First-principles data

Task: estimate the HSE06 result for a substitutional antimony impurity at the hafnium site (SbHf) in hafnium silicate in I4₁/amd, No. 141 (chemical potentials referenced to the elemental phases) (remark: a hybrid suits this metal reservoir poorly; not checked against measurements).
Answer: formation energy for EF in the middle of the band gap 8.70 eV, most stable charge state with the Fermi level at midgap -1 e, formation energy (charge +1, Fermi level at VBM) 5.88 eV and formation energy (charge -1, Fermi level at VBM) 12.31 eV

Q: What does HSE06 on r²SCAN geometries give for an In atom (bonded to 5 O; 3.66 Å from the defect) at an O vacancy holding one H (charge -1; as H on metal; the missing O was bonded to 4 Zn; nearest metals Zn at 1.1 Å, Zn at 1.6 Å, Zn at 2.2 Å, Zn at 3.2 Å and Zn at 3.3 Å) in amorphous In-Ga-Zn-O (In:Ga:Zn = 1:1:4) (remark: such values missed their lab check, which had only other elements; a learned potential made the glass; metals trap two of the electrons, and in HSE06 such forms are almost never as stable as charge +1; includes a lasting rearrangement of the glass)?
A: The C_Q(¹¹⁵In) is -255 MHz.